Computed values

The (100) surface plane of baryte (barium sulphate) (film 8.8 angstroms in thickness) was studied in HSE06, where its ionization energy equals 7.08 eV.
The (100) surface of Cs2MgBr4 in I4/mmm (13.4 Å film) was studied in r2SCAN+SOC, where its ionization energy equals 5.65 eV.